{"compound": "rhombohedral NaNbO3", "space_group": "R3c", "system": "+1.5% [0001] uniaxial strain, lateral dimensions fixed", "method": "SevenNet-0 (machine-learned potential)", "energy relative to the unstrained cell [meV/atom]": 1.454, "uniaxial stress, positive in tension [GPa]": 2.436}
{"compound": "orthorhombic SrH2", "method": "GGA-PBEsol", "lowest optical phonon at the zone centre (negative if imaginary) [cm⁻¹]": 80.60, "mean electronic relative permittivity": 4.321}